Q: What does DFT (PBE) give for Br2 Cl4 Cs1 Rb1 Sn1 in I-4m2 (remark: doubtful)?
A: The direction-averaged hole mass m_h (harmonic mean) is 1.587 mₑ.

Task: estimate the DFT (PBE) result for Al1 Ga1 In1 O6 Sc1 in R3.
Answer: direction-averaged hole mass m_h (harmonic mean) 1.775 mₑ and formation energy referenced to the R3 phases of InGaAl2O6 and InGaSc2O6 3.947 meV/atom

Task: estimate the r2SCAN+D3(BJ) result for ordered H2Mg0.5Cd0.5O2 in C2/m (remark: doubtful).
Answer: direction-averaged hole mass m_h (harmonic mean) 1.200 mₑ

Q: What does DFT (PBEsol) give for Al2 In1 O6 Sc1 in R3 (remark: doubtful)?
A: The direction-averaged hole mass m_h (harmonic mean) is 1.993 mₑ.

Task: estimate the PBE+D3(BJ) result for ordered InAl0.5Ga0.5O3 in Cm (remark: doubtful).
Answer: direction-averaged hole mass m_h (harmonic mean) 3.880 mₑ

Task: estimate the revPBE result for ordered Hf0.75Zr0.25S2 in P-3m1.
Answer: direction-averaged hole mass m_h (harmonic mean) 0.664 mₑ

Q: What does r2SCAN meta-GGA give for ordered YScHf0.5Zr0.5O5 in Cm?
A: The direction-averaged hole mass m_h (harmonic mean) is 1.791 mₑ and the formation energy referenced to the Amm2 phases of Y4HfZrO10 and Sc4HfZrO10 is 15.70 meV/atom.

Task: estimate the non-SCC DFTB+LJ (tight binding) result for an ultrathin sheet of boron nitride in P-6m2 (3 layers).
Answer: direction-averaged hole mass m_h (harmonic mean) 0.653 mₑ

Q: What does PBE+D3(BJ) give for an ultrathin sheet of lead(II) oxide in Pmn21 (4 layers) (remark: doubtful)?
A: The direction-averaged hole mass m_h (harmonic mean) is 2.526 mₑ.

Q: What does DFT (PBE) give for ordered SrHf0.5Zr0.5O3 in I4/m (remark: doubtful)?
A: The direction-averaged hole mass m_h (harmonic mean) is 2.250 mₑ.

Task: estimate the DFT (PBEsol) result for As1 H2 O10 P1 Zn4 in P1 (remark: doubtful).
Answer: direction-averaged hole mass m_h (harmonic mean) 2.789 mₑ

Q: What does DFT (PBE) give for ordered Mg0.5Cd0.5Sn0.5Ge0.5O3 in R3?
A: The direction-averaged hole mass m_h (harmonic mean) is 2.374 mₑ.

Task: estimate the PBE+D3(BJ) result for an ultrathin sheet of rhombohedral bismuth selenide in R-3m (2 layers).
Answer: direction-averaged hole mass m_h (harmonic mean) 0.428 mₑ

Task: estimate the DFT (PBE) result for Mg2 S3 Sn1 in Immm.
Answer: direction-averaged hole mass m_h (harmonic mean) 0.232 mₑ

Task: estimate the GLLB-SC result for a sheet of ZnPS3 in C2/m (1 layer).
Answer: direction-averaged hole mass m_h (harmonic mean) 0.536 mₑ

Task: estimate the BLYP+D3(BJ) result for Na3AgO in Pm-3m.
Answer: direction-averaged hole mass m_h (harmonic mean) 0.327 mₑ

Task: estimate the DFT (PBEsol) result for ordered InSe0.125S0.875 in Cm.
Answer: direction-averaged hole mass m_h (harmonic mean) 0.309 mₑ and formation energy referenced to the Pnnm phases of InS and InSe 2.456 meV/atom

Task: estimate the DFT (PBE) result for Cd1 Mg1 Te3 Zn1 in Imm2.
Answer: direction-averaged hole mass m_h (harmonic mean) 0.261 mₑ

Task: estimate the PBE+D3(BJ) result for 2H-tin disulfide.
Answer: direction-averaged hole mass m_h (harmonic mean) 0.701 mₑ

Q: What does DFT-LDA give for Mg1 Pb1 Se1 Te1 in R3m?
A: The direction-averaged hole mass m_h (harmonic mean) is 0.253 mₑ, the shear modulus (VRH average) is 29.21 GPa, the aggregate Young's modulus Y (VRH) is 74.67 GPa, the single-crystal elastic constant C11 is 91.59 GPa and the single-crystal elastic constant C12 is 34.24 GPa.

Q: What does DFT (PBE) give for Hf1 Li1 Na1 O6 W1 in R3?
A: The direction-averaged hole mass m_h (harmonic mean) is 2.455 mₑ and the formation energy referenced to the R3 phases of Li2HfWO6 and Na2HfWO6 is 20.06 meV/atom.

Q: What does PBE+D3 give for ordered Ga0.25Al0.75As0.5Sb0.25P0.25 in Pm?
A: The direction-averaged hole mass m_h (harmonic mean) is 0.170 mₑ, the frequency of the highest optical mode at Γ in the computed cell is 385.6 1/cm and the formation energy referenced to the Pm phases of GaAl3As2Sb2 and GaAl3As2P2 is 14.88 meV/atom.

Task: estimate the DFT (PBE) result for Al3PAs2 in P3m1.
Answer: direction-averaged hole mass m_h (harmonic mean) 0.265 mₑ, shear modulus (VRH average) 41.93 GPa, aggregate Young's modulus Y (VRH) 105.4 GPa, single-crystal elastic constant C11 135.7 GPa and single-crystal elastic constant C12 44.51 GPa

Task: estimate the PBE+D3(BJ) result for ordered SnS0.5Se1.5 in Cm.
Answer: direction-averaged hole mass m_h (harmonic mean) 0.641 mₑ